Computed values

formula & symmetry & method & local magnetic moment on Fe [Bohr magnetons] \\
\hline
orthorhombic Gd3FeO6 (gadolinium iron oxide) & Cmc21 & r2SCAN+U & -3.73 \\